Computed values

Task: estimate the r²SCAN result for LiCuPuSe3 (space group Cmcm).
Answer: nearest neighbours (Cu–Se) 2.40 Å, nearest neighbours (Pu–Se) 2.82 Å and nearest neighbours (Li–Se) 2.93 Å

Q: What does r²SCAN give for the Ba-Ca-Mg-Au compound BaCaMgAu2 (space group I-4m2, no. 119)?
A: The nearest neighbours (Au–Au) is 2.90 Å, the nearest neighbours (Ca–Au) is 2.95 Å, the nearest neighbours (Mg–Au) is 2.95 Å and the nearest neighbours (Ba–Au) is 3.58 Å.

Task: estimate the r²SCAN result for the Zr-Hg compound ZrHg (space group P4/mmm, no. 123).
Answer: nearest neighbours (Zr–Hg) 3.08 Å

Task: estimate the r2SCAN+rVV10 result for CsLiHg2Cl6 (space group R-3).
Answer: nearest neighbours (Li–Cl) 2.58 Å, nearest neighbours (Hg–Cl) 2.65 Å and nearest neighbours (Cs–Cl) 3.46 Å

Task: estimate the r²SCAN result for the Sc-Zr-Ir compound Sc4ZrIr5 (space group P4/mmm, no. 123).
Answer: nearest neighbours (Sc–Ir) 2.77 Å and nearest neighbours (Zr–Ir) 2.83 Å

Q: What does r2SCAN+rVV10 give for C16H12Cl2N2S3 (space group C2/c, no. 15)?
A: The nearest neighbours (C–H) is 1.08 Å, the nearest neighbours (C–N) is 1.31 Å, the nearest neighbours (C–C) is 1.39 Å, the nearest neighbours (C–S) is 1.73 Å and the nearest neighbours (C–Cl) is 1.74 Å.

Task: estimate the r2SCAN+rVV10 result for RuAg2Br4F2 (space group C2/m, no. 12).
Answer: nearest neighbours (Ru–F) 1.88 Å, nearest neighbours (Ru–Br) 2.49 Å and nearest neighbours (Ag–Br) 2.81 Å

Task: estimate the r²SCAN result for the Hf-Zr-Co compound Hf3Zr2Co2 (space group C2/m, no. 12).
Answer: nearest neighbours (Hf–Co) 2.56 Å and nearest neighbours (Zr–Co) 2.66 Å

Task: estimate the r²SCAN result for the Mn-Pt-Ag compound MnPt6Ag (space group P4/mmm, no. 123).
Answer: nearest neighbours (Mn–Pt) 2.75 Å, nearest neighbours (Pt–Pt) 2.75 Å and nearest neighbours (Pt–Ag) 2.78 Å

Q: What does r²SCAN give for HfNi2Si2 (space group P4/nmm)?
A: The nearest neighbours (Ni–Si) is 2.21 Å and the nearest neighbours (Hf–Si) is 2.81 Å.

Q: What does r²SCAN give for the Hf-Ni-Cu-Al compound HfNiCuAl (space group P-3m1, no. 164)?
A: The nearest neighbours (Cu–Al) is 2.47 Å, the nearest neighbours (Ni–Al) is 2.47 Å and the nearest neighbours (Hf–Ni) is 2.59 Å.

Task: estimate the r²SCAN result for Ca2PdGa7 (space group P-4m2).
Answer: nearest neighbours (Ga–Ga) 2.48 Å, nearest neighbours (Pd–Ga) 2.55 Å and nearest neighbours (Ca–Ga) 3.21 Å

Q: What does r2SCAN+rVV10 give for cesium potassium copper arsenide (CsK2Cu3As2) (space group R-3m, no. 166)?
A: The nearest neighbours (Cu–As) is 2.33 Å, the nearest neighbours (K–As) is 3.35 Å and the nearest neighbours (Cs–K) is 3.72 Å.

Task: estimate the r²SCAN result for ZrNi5 (space group P6/mmm).
Answer: nearest neighbours (Ni–Ni) 2.35 Å and nearest neighbours (Zr–Ni) 2.72 Å

Task: estimate the r2SCAN+rVV10 result for Sr5Sb2O2 (space group Ima2, no. 46).
Answer: nearest neighbours (Sr–O) 2.38 Å and nearest neighbours (Sr–Sb) 3.21 Å

Q: What does r²SCAN give for the Rh-Au-Al compound RhAuAl2 (space group Amm2, no. 38)?
A: The nearest neighbours (Rh–Al) is 2.56 Å and the nearest neighbours (Au–Al) is 2.67 Å.

Task: estimate the r²SCAN result for AlBiAsO6 (space group P-31c, no. 163).
Answer: nearest neighbours (As–O) 1.83 Å, nearest neighbours (Al–O) 1.89 Å and nearest neighbours (Bi–O) 2.27 Å

Task: estimate the r²SCAN result for barium magnesium silver germanide (Ba2MgAg4Ge3) (space group P-4m2, no. 115).
Answer: nearest neighbours (Ag–Ge) 2.66 Å, nearest neighbours (Mg–Ag) 2.74 Å and nearest neighbours (Ba–Ge) 3.49 Å

Task: estimate the r²SCAN result for MgAg5 (space group C2/m).
Answer: nearest neighbours (Ag–Ag) 2.91 Å and nearest neighbours (Mg–Ag) 2.91 Å

Q: What does r2SCAN+rVV10 give for rubidium vanadium chloride (RbVCl6) (space group C2/m, no. 12)?
A: The nearest neighbours (V–Cl) is 2.23 Å and the nearest neighbours (Rb–Cl) is 3.42 Å.

Task: estimate the r2SCAN+rVV10 result for K2Li2TiSe4 (space group I-42m).
Answer: nearest neighbours (Ti–Se) 2.37 Å, nearest neighbours (Li–Se) 2.64 Å and nearest neighbours (K–Se) 3.13 Å

Task: estimate the r²SCAN result for calcium gallium fluoride (CaGaF5) (space group C2/c, no. 15).
Answer: nearest neighbours (Ga–F) 1.84 Å and nearest neighbours (Ca–F) 2.21 Å

Q: What does r²SCAN give for ZnBiP14 (space group Pnma)?
A: The nearest neighbours (P–P) is 2.19 Å, the nearest neighbours (Zn–P) is 2.42 Å and the nearest neighbours (Bi–P) is 2.66 Å.

Q: What does r2SCAN+rVV10 give for thallium samarium erbium selenide (Tl3Sm2ErSe6) (space group C2/m, no. 12)?
A: The nearest neighbours (Er–Se) is 2.84 Å, the nearest neighbours (Sm–Se) is 2.92 Å and the nearest neighbours (Tl–Se) is 3.28 Å.